compound & system & theory & remark & highest occupied level of the slab's upper half (relative to vacuum) [eV] & lowest unoccupied level of the slab's upper half (relative to vacuum) [eV] \\
\hline
previously adsorbate-free (110) face of rutile-structure SnO$_{2}$ in which 2 chlorine atoms take the place of each of 2.3 oxygen atoms per nm² & 1.29 nm² supercell & r²SCAN+rVV10 & sensitive to the slab's thickness & -8.10 & -6.03 \\
hydroxylated monoclinic HfO2(-111), with 2.3 terminal OH and 2.3 bridging OH per nm², after adsorbing 0.8 HF per nm² & 1.31 nm² cell & HSE06//r²SCAN+rVV10 & - & -7.68 & -1.69 \\
monolayer H-terminated Si(110) (one H per top Si atom) after uptake of a further 1.6 H atoms per nm² & 1.25 nm² supercell & HSE06//r²SCAN+rVV10 & a rebuilt layer, which a real surface needn't reach; r2SCAN+rVV10 missed its lab check on level shifts & -5.13 & -3.45 \\
initially adsorbate-free β-Ga$_{2}$O$_{3}$(010) surface in a rearranged configuration, carrying adsorbed H at 20.4/nm² & 1.37 nm² supercell & HSE06//r²SCAN+rVV10 & a rebuilt layer, which a real surface needn't reach & -7.42 & -2.06 \\
pristine AlN(10-10) after adsorption of 3.2 HF/nm² & 0.93 nm² supercell & HSE06//r²SCAN+rVV10 & - & -7.54 & -3.03 \\
Si0.5Ge0.5(100), with OH on each dimer's Si and H on its Ge, on alternate sides of the row, after replacing 2.4 OH per nm² by F & 1.23 nm² supercell & HSE06//r²SCAN+rVV10 & one random arrangement of the alloy; r2SCAN+rVV10 missed its lab check on level shifts & -5.64 & -3.92 \\
hydroxylated hexagonal La$_{2}$O$_{3}$(0001) (rearranged, surface OH) with 6.7 HF/nm² adsorbed & 1.20 nm² supercell & r²SCAN+rVV10 & a rebuilt layer, which a real surface needn't reach & -5.77 & -1.41 \\
(111) surface of cubic bixbyite Y$_{2}$O$_{3}$, initially clean, following adsorption of 6.2 HCl nm⁻² & 1.94 nm² supercell & HSE06//r²SCAN+rVV10 & a rebuilt layer, which a real surface needn't reach & -7.78 & -2.11 \\